TiN(001)/monoclinic ZrO2(010)/TiN(001) capacitor with excess oxygen (5.5 atoms/nm²), O atom (bonded to 1 Ti at 2.01 Å and 3 Zr at 2.30 to 2.48 Å; 4.0 Å from the defect's centre; 2.1 Å into the monoclinic ZrO2(010) from the electrode's outer plane) at an O vacancy (2.0 Å into the monoclinic ZrO2(010) from the electrode's outer plane) in a stack by LAK ΔSCF on r²SCAN geometries (remark: atoms' shifts narrowly missed their lab check; one small model of the interface; includes a wider rearrangement of the stack; atoms move off their sites; the defect has rebonded away from its first site; the oxide's binding energies are probably too high) => core-level O 1s binding energy (from the Fermi level, calibrated to one measured line) 529.92 eV
Se-substituted InAs (F-43m, 3.7% Se occupancy on the As site, 6.6×10²⁰ cm⁻³), periodic impurity array (q = 0), undoped r2SCAN+rVV10 latt. params., w/o SOC by HSE06 on r²SCAN geometries (remark: this method missed its lab check) => calculated change in the band gap on doping (between the host-like band edges) -0.051 eV
one N atom replacing one O atom in amorphous Ga-Zn oxide (Ga:Zn atomic ratio 1:5), oxygen site, original nearest neighbors: Ga 1.82 Å, Zn 1.96 Å, Zn 2.02 Å, Zn 2.38 Å by HSE06 (relaxed in HSE06) (remark: a learned potential made the glass; not checked against measurements, and a related check on crystals missed; one site in one model) => transition level below conduction band (+1/0) 1.32 eV, transition level below conduction band (0/-1) 1.05 eV, transition level above valence band (+1/-1) 1.33 eV, transition level above valence band (+1/0) 1.20 eV, transition level above valence band (0/-1) 1.47 eV
InGaZnO4 quenched into the amorphous state at 270 K ps⁻¹, In atom (bonded to 5 O; 3.44 Å from the defect) at interstitial H (charge +1; as a hydroxyl; nearest metals Ga at 2.5 Å, Zn at 2.5 Å, Ga at 2.7 Å, Ga at 3.4 Å and In at 3.4 Å) by r2SCAN (remark: such values missed their lab check, which had only other elements; a learned potential made the glass) => quadrupole coupling C_Q of ¹¹⁵In 185 MHz, field-gradient asymmetry η 0.52
uncovered (010) face of NiSi in the Pnma axis convention where b is the smallest lattice constant, etch step HF(g) → F (on 1 Si) + H (on 1 Si) (HF breaking its H-F bond), 1.13 nm^2 surface supercell by r²SCAN+rVV10 (remark: the surface is metastable, as it has a lower form) => zero-point correction to the adsorption energy before reaction 0.04 eV, zero-point correction to the reaction energy (from the separated reactants to the product) 0.03 eV
vapor-phase elimination of atomic H from SiHF2I to give SiF2I by PBE0-D3(BJ)//ωB97X-D3(BJ) (remark: not checked against measurements) => bond dissociation energy at 0 K 3.75 eV
3C-SiC (space group F-43m) doped with 3.0×10²¹ cm⁻³ P occupying 6.25% of the C sites, periodic dopants in charge state q = 0, undoped lattice parameters from r2SCAN, w/o SOC by LAK on r²SCAN geometries (remark: not checked against measurements) => Fermi level above the conduction band edge (undoped host with as many electrons in jellium) 0.952 eV
H abstraction from HCOOH* by Me-amd* yielding HCOO* and HMe-amd* on the (111) surface of iridium, HMe-amd: N,N'-dimethylacetamidine, Me-amd: N,N'-dimethylacetamidinate by harmonic transition-state theory on RPBE//rev-vdW-DF2 => log10 of the forward rate constant in s⁻¹ (200 °C, per site at unit coverages) 6.2, log10 of the forward rate constant in s⁻¹ (300 °C, per site at unit coverages) 7.2, log10 of the forward rate constant in s⁻¹ (400 °C, per site at unit coverages) 8.0, log10 of the backward rate constant in s⁻¹ (300 °C, per site at unit coverages) 10.1